crystal  symmetry  method  net spin moment [μB/atom]
Mn₆GeSi  P4/mmm  r²SCAN  0.0
CoNi₃Pt₁₂ intermetallic  P4/mmm  r²SCAN  0.5
Mg₂ZrNi intermetallic  P4mm  r²SCAN  0.1
Tl₃Mn₂CrS₆ (thallium manganese chromium sulfide)  C2/m  r²SCAN  0.9
MnRhTiTe₄ (manganese rhodium titanium telluride)  P1  r²SCAN  0.1
Cu₃SbF₁₂  Im-3m  r²SCAN  0.0
V₄Fe₅Ga intermetallic  P4/mmm  r²SCAN  0.0
Na3FeS3  P21/c  r²SCAN  0.0